DFT results

phonons alone in PBEsol, at 300 K run on trigonal Sr2GaSi3 [P3m1, #156] finished: electronic mean free path ℓ at T = 300 K = 3.8 nm
DFT (r2SCAN) run on cubic ScIrS [F-43m, #216] finished: magnetic moment = 0.00 μ_B/atom